Computed values

With HSE, we obtain for LuCuSi (P6_3mc) (+3% equibiaxial strain in (0001)) a density of states N(E) averaged over approximately EF ± 0.2 eV of 0.099 states/eV per atom, a strain energy per atom of 18.95 meV per atom and an average of the two in-plane principal stresses (tension taken as positive) of 5.769 GPa. Calculations on Mg2Pt3Si (R-3m) (keeping the Mg2Ni3Si lattice) with SG4 yield a density of states N(E) averaged over approximately EF ± 0.2 eV of 0.255 states/eV per atom. With vdW-DF-cx, we obtain for SrCu (Cmcm) a density of states N(E) averaged over approximately EF ± 0.2 eV of 0.541 states/eV per atom, a Fermi velocity averaged over the Fermi surface of 5.631 10⁵ m/s, a polarization-averaged intraband plasma energy of 4.410 eV and a ρ × λ (directional average) of 15.75 10⁻¹⁶ Ω m². Calculations on L12 TiIr3 with GGA-PBEsol yield a density of states N(E) averaged over approximately EF ± 0.2 eV of 0.677 states/eV per atom and a Fermi velocity averaged over the Fermi surface of 4.882 10⁵ m/s. With rSCAN, we obtain for TiTaWAl (P4mm) a density of states N(E) averaged over approximately EF ± 0.2 eV of 0.533 states/eV per atom and a Fermi velocity averaged over the Fermi surface of 2.965 10⁵ m/s. With LDA, we obtain for ordered YAgZn0.5Hg0.5Ga2 (C222) a density of states N(E) averaged over approximately EF ± 0.2 eV of 0.328 states/eV per atom. With WC, we obtain for Ni3Sn (P63/mmc) a density of states N(E) averaged over approximately EF ± 0.2 eV of 0.605 states/eV per atom. With r2SCAN+rVV10, we obtain for TiNbVW (F-43m) a density of states N(E) averaged over approximately EF ± 0.2 eV of 1.592 states/eV per atom and a Fermi velocity averaged over the Fermi surface of 3.895 10⁵ m/s.